## baddeleyite-type hafnium oxide, niobium replacing hafnium (Nb_Hf), charge 0, spin 1/2, about C1 symmetry, nucleus: Hf with 7 O at 2.03 to 2.26 Å, 3.28 Å from the atom with the most spin
DD-PBE0 on HSE06 geometries results
remark: hardly checked against measurements for such a metal; the isotropic part lacks core polarization
¹⁷⁷Hf Fermi contact hyperfine interaction: 7.51 MHz
¹⁷⁷Hf dipolar HFC A_dip (A∥ = A_iso + 2A_dip): 0.30 MHz